Computed values

Ir(111) (clean), band of the antisymmetric C-H stretch of CH3 bonded to Si (6 modes per cell) at the reacting site after the step SiHMe3 → SiMe3* + H*, 1.0 nm² cell by rev-vdW-DF2 (remark: not checked against measurements; the product may have lower forms) → out-of-plane IR intensity per cell 25 km/mol
Ga_i near the a-Al2O3/a-InGa3Zn2O8 interface, 6.8 Å into the amorphous InGa3Zn2O8 from interface 1, bonded to 4 O at charge +3, bonded to 1 In + 3 O at charge +1, Fermi level at the VBM of amorphous InGa3Zn2O8, against α-Ga by r²SCAN (remark: one site in one model; includes a wider rearrangement of the stack; not checked against measurements) → formation energy of the +2 charge state -2.86 eV
non-crystalline In-Zn oxide of metal composition In:Zn = 1:1, O atom (of a hydroxyl; neighbours In at 2.07 Å (which has 5 O), In at 2.30 Å (6 O), In at 2.47 Å (6 O); H at 1.010 Å; 1.01 Å from the defect) at interstitial H (charge +1; as a hydroxyl; nearest metals In at 2.6 Å, Zn at 2.6 Å, In at 2.6 Å, In at 2.7 Å and In at 3.2 Å), 1 eV broadening, energy scale calibrated to ZnO's measured peak by r²SCAN with a full core hole (remark: such values missed their lab check; a learned potential made the glass) → O K-edge absorption onset at a cross section of 0.25 Mb 532.41 eV, center of gravity of the O K-edge absorption from 528 to 548 eV 539.64 eV, position of the 1st of 3 absorption peaks at the O K edge 535.5 eV, O K-edge absorption peak energy (2nd of 3 peaks) 539.8 eV, oxygen K-edge NEXAFS peak position (3rd peak out of 3) 541.5 eV
a shorted capacitor of wurtzite Al0.67Sc0.33N (0001) between Pt(111) electrodes, 8 cation planes thick, ordered alloy with zigzag chains of the rarer cation, fcc Pt strained to fit the film, abrupt single-domain model, polarized from bottom to top, with one N moved from the film's outermost layer into the electrode at the bottom interface, one per 55 Å², neutral cell by PBEsol on r²SCAN+rVV10 geometries (remark: not checked against measurements; an electrode reconstructed) → total-energy change for uptake of that nitrogen atom by the electrode 1.88 eV